{"formula": "S-doped AlP (F-43m, 7.6×10²⁰ cm⁻³, 3.12% of P sites substituted)", "case": "periodic array of neutral dopants, at the undoped r2SCAN lattice, no spin-orbit coupling", "xc": "DFT-r2SCAN", "remark": "not checked against measurements", "shift on doping of the lowest level into which the conduction band edge splits [eV]": -0.115, "spectral weight of the lowest level into which the conduction band edge splits [%]": 32, "shift on doping of the second-lowest level into which the conduction band edge splits [eV]": -0.007, "spectral weight of the second-lowest level into which the conduction band edge splits [%]": 67}
{"formula": "P6₃mc phase of ZnO with 1.39% of its zinc atoms replaced by lead (5.9×10²⁰ cm⁻³)", "case": "periodic array of neutral dopants, at the undoped r2SCAN lattice, no spin-orbit coupling", "xc": "TASK on r2SCAN geometries", "remark": "not checked against measurements", "shift on doping of the lowest level into which the conduction band edge splits [eV]": -1.581, "spectral weight of the lowest level into which the conduction band edge splits [%]": 16, "shift on doping of the second-lowest level into which the conduction band edge splits [eV]": 0.209, "spectral weight of the second-lowest level into which the conduction band edge splits [%]": 83}
{"formula": "hexagonal 2H-WS₂ (P63/mmc) with W sites 4.17% occupied by Mn (7.7×10²⁰ dopants/cm³)", "case": "bulk layered crystal, periodic array of neutral dopants, at the undoped r2SCAN+rVV10 lattice, site symmetry mm2, no spin-orbit coupling", "xc": "r2SCAN on r2SCAN+rVV10 geometries", "remark": "not checked against measurements; another form is close in energy, and other methods may prefer it", "shift on doping of the lowest level into which the conduction band edge splits (majority spin) [eV]": 0.031, "spectral weight of the lowest level into which the conduction band edge splits (majority spin) [%]": 64, "shift on doping of the second-lowest level into which the conduction band edge splits (majority spin) [eV]": 0.223, "spectral weight of the second-lowest level into which the conduction band edge splits (majority spin) [%]": 22}
{"formula": "hexagonal 2H-MoS₂ (P63/mmc) with Mo sites 4.17% occupied by Sn (7.7×10²⁰ dopants/cm³)", "case": "bulk layered crystal, periodic array of neutral dopants, at the undoped r2SCAN+rVV10 lattice, site symmetry mm2, no spin-orbit coupling", "xc": "r2SCAN on r2SCAN+rVV10 geometries", "remark": "not checked against measurements; another form is close in energy, and other methods may prefer it; its carriers are neither clearly free nor bound", "shift on doping of the lowest level into which the conduction band edge splits (majority spin) [eV]": -0.297, "spectral weight of the lowest level into which the conduction band edge splits (majority spin) [%]": 11, "shift on doping of the second-lowest level into which the conduction band edge splits (majority spin) [eV]": -0.145, "spectral weight of the second-lowest level into which the conduction band edge splits (majority spin) [%]": 13, "shift on doping of the third-lowest level into which the conduction band edge splits (majority spin) [eV]": -0.086, "spectral weight of the third-lowest level into which the conduction band edge splits (majority spin) [%]": 11}
{"formula": "Cd-doped 3C-SiC (F-43m) with 6.25% of the Si sites substituted (3.0×10²¹ cm⁻³)", "case": "periodic array of neutral dopants, at the undoped r2SCAN lattice, no spin-orbit coupling", "xc": "DFT-r2SCAN", "remark": "not checked against measurements; its carriers are neither clearly free nor bound", "shift on doping of the lowest level into which the conduction band edge splits (minority spin) [eV]": -0.869, "spectral weight of the lowest level into which the conduction band edge splits (minority spin) [%]": 7, "shift on doping of the second-lowest level into which the conduction band edge splits (minority spin) [eV]": 0.391, "spectral weight of the second-lowest level into which the conduction band edge splits (minority spin) [%]": 85}
{"formula": "InAlP₂ (space group P-4m2) with 12.5% of the Al atoms replaced by C (1.4×10²¹ cm⁻³)", "case": "ordered alloy, periodic array of neutral dopants, at the undoped r2SCAN lattice, site symmetry m, no spin-orbit coupling", "xc": "HSE06 on r2SCAN geometries", "remark": "not checked against measurements; another form is close in energy, and other methods may prefer it; the conduction band edge is ill-defined", "shift on doping of the lowest level into which the conduction band edge splits (minority spin) [eV]": -0.632, "spectral weight of the lowest level into which the conduction band edge splits (minority spin) [%]": 16, "shift on doping of the second-lowest level into which the conduction band edge splits (minority spin) [eV]": -0.002, "spectral weight of the second-lowest level into which the conduction band edge splits (minority spin) [%]": 16, "shift on doping of the third-lowest level into which the conduction band edge splits (minority spin) [eV]": 0.195, "spectral weight of the third-lowest level into which the conduction band edge splits (minority spin) [%]": 33}
{"formula": "2H-MoS₂:Ti (P63/mmc, 12.5% Mo-site substitution, [Ti] = 2.3×10²¹ cm⁻³)", "case": "bulk layered crystal, periodic array of neutral dopants, at the undoped r2SCAN+rVV10 lattice, no spin-orbit coupling", "xc": "r2SCAN on r2SCAN+rVV10 geometries", "remark": "not checked against measurements", "shift on doping of the lowest level into which the conduction band edge splits [eV]": 0.117, "spectral weight of the lowest level into which the conduction band edge splits [%]": 68, "shift on doping of the second-lowest level into which the conduction band edge splits [eV]": 0.231, "spectral weight of the second-lowest level into which the conduction band edge splits [%]": 21}
{"formula": "oxygen-doped 4H-SiC (P6_3mc) containing 1.3×10²¹ cm⁻³ of substitutional O_Si (2.78% of that sublattice)", "case": "periodic array of neutral dopants, site beside 4 C (hexagonal), at the undoped r2SCAN lattice, site symmetry m, no spin-orbit coupling", "xc": "TASK on r2SCAN geometries", "remark": "not checked against measurements; another form is close in energy, and other methods may prefer it", "shift on doping of the lowest level into which the conduction band edge splits (majority spin) [eV]": 0.118, "spectral weight of the lowest level into which the conduction band edge splits (majority spin) [%]": 72, "shift on doping of the second-lowest level into which the conduction band edge splits (majority spin) [eV]": 0.352, "spectral weight of the second-lowest level into which the conduction band edge splits (majority spin) [%]": 14, "shift on doping of the third-lowest level into which the conduction band edge splits (majority spin) [eV]": 0.648, "spectral weight of the third-lowest level into which the conduction band edge splits (majority spin) [%]": 9}
{"formula": "hexagonal 2H-MoTe₂ (P63/mmc) with Te sites 1% occupied by N (2.6×10²⁰ dopants/cm³)", "case": "bulk layered crystal, periodic array of neutral dopants, at the undoped r2SCAN+rVV10 lattice, no spin-orbit coupling", "xc": "r2SCAN on r2SCAN+rVV10 geometries", "remark": "not checked against measurements; its carriers are neither clearly free nor bound", "shift on doping of the lowest level into which the conduction band edge splits (minority spin) [eV]": 0.022, "spectral weight of the lowest level into which the conduction band edge splits (minority spin) [%]": 82, "shift on doping of the second-lowest level into which the conduction band edge splits (minority spin) [eV]": 0.145, "spectral weight of the second-lowest level into which the conduction band edge splits (minority spin) [%]": 10}
{"formula": "Ge-doped GaP (F-43m, 7.7×10²⁰ cm⁻³, 3.12% of Ga sites substituted)", "case": "periodic array of neutral dopants, at the undoped r2SCAN lattice, no spin-orbit coupling", "xc": "LAK on r2SCAN geometries", "remark": "not checked against measurements; its carriers are neither clearly free nor bound; the conduction band edge is ill-defined", "shift on doping of the lowest level into which the conduction band edge splits (majority spin) [eV]": -0.226, "spectral weight of the lowest level into which the conduction band edge splits (majority spin) [%]": 34, "shift on doping of the second-lowest level into which the conduction band edge splits (majority spin) [eV]": -0.002, "spectral weight of the second-lowest level into which the conduction band edge splits (majority spin) [%]": 56, "shift on doping of the third-lowest level into which the conduction band edge splits (majority spin) [eV]": 0.212, "spectral weight of the third-lowest level into which the conduction band edge splits (majority spin) [%]": 9}
{"formula": "Tl-doped InGaZnO₄ (R3m, 11.1% of Zn sites substituted, 1.4×10²¹ cm⁻³)", "case": "crystal with Ga and Zn in separate layers, periodic array of neutral dopants, at the undoped r2SCAN lattice, no spin-orbit coupling", "xc": "TASK on r2SCAN geometries", "remark": "not checked against measurements; its carriers are neither clearly free nor bound; the conduction band edge is ill-defined", "shift on doping of the lowest level into which the conduction band edge splits (majority spin) [eV]": -0.520, "spectral weight of the lowest level into which the conduction band edge splits (majority spin) [%]": 78, "shift on doping of the second-lowest level into which the conduction band edge splits (majority spin) [eV]": 1.123, "spectral weight of the second-lowest level into which the conduction band edge splits (majority spin) [%]": 21}
{"formula": "AlN (P63mc) with Ge on 6.25% of the Al sites (3.0×10²¹ cm⁻³)", "case": "periodic array of neutral dopants, at the undoped r2SCAN lattice, no spin-orbit coupling", "xc": "DFT-r2SCAN", "remark": "not checked against measurements; its carriers are neither clearly free nor bound; the conduction band edge is ill-defined", "shift on doping of the lowest level into which the conduction band edge splits [eV]": -1.209, "spectral weight of the lowest level into which the conduction band edge splits [%]": 38, "shift on doping of the second-lowest level into which the conduction band edge splits [eV]": 0.291, "spectral weight of the second-lowest level into which the conduction band edge splits [%]": 57}
{"formula": "InGaZnO4 (R3m) with Sb on 6.25% of the Ga sites (7.7×10²⁰ cm⁻³)", "case": "crystal with Ga and Zn in separate layers, periodic array of neutral dopants, at the undoped r2SCAN lattice, site symmetry 3m, no spin-orbit coupling", "xc": "LAK on r2SCAN geometries", "remark": "not checked against measurements; another form is close in energy, and other methods may prefer it; the conduction band edge is ill-defined", "shift on doping of the lowest level into which the conduction band edge splits [eV]": -0.592, "spectral weight of the lowest level into which the conduction band edge splits [%]": 61, "shift on doping of the second-lowest level into which the conduction band edge splits [eV]": 0.657, "spectral weight of the second-lowest level into which the conduction band edge splits [%]": 38}
{"formula": "Te-doped AlAs (F-43m, 3.4×10²⁰ cm⁻³, 1.56% of As sites substituted)", "case": "periodic array of neutral dopants, at the undoped r2SCAN lattice, no spin-orbit coupling", "xc": "LAK on r2SCAN geometries", "remark": "not checked against measurements", "shift on doping of the lowest level into which the conduction band edge splits [eV]": -0.086, "spectral weight of the lowest level into which the conduction band edge splits [%]": 33, "shift on doping of the second-lowest level into which the conduction band edge splits [eV]": 0.000, "spectral weight of the second-lowest level into which the conduction band edge splits [%]": 67}
{"formula": "BAs (F-43m) with Si on 1.56% of the B sites (5.7×10²⁰ cm⁻³)", "case": "periodic array of neutral dopants, at the undoped r2SCAN lattice, no spin-orbit coupling", "xc": "LAK on r2SCAN geometries", "remark": "not checked against measurements", "shift on doping of the lowest level into which the conduction band edge splits [eV]": -0.077, "spectral weight of the lowest level into which the conduction band edge splits [%]": 90, "shift on doping of the second-lowest level into which the conduction band edge splits [eV]": -0.028, "spectral weight of the second-lowest level into which the conduction band edge splits [%]": 9}
{"formula": "β-Ga2O3 (C2/m) with Bi on 8.33% of the Ga sites (3.2×10²¹ cm⁻³)", "case": "periodic array of neutral dopants, site beside 6 O, at the undoped r2SCAN lattice, no spin-orbit coupling", "xc": "TASK on r2SCAN geometries", "remark": "not checked against measurements; the conduction band edge is ill-defined", "shift on doping of the lowest level into which the conduction band edge splits [eV]": -3.059, "spectral weight of the lowest level into which the conduction band edge splits [%]": 29, "shift on doping of the second-lowest level into which the conduction band edge splits [eV]": 0.622, "spectral weight of the second-lowest level into which the conduction band edge splits [%]": 65}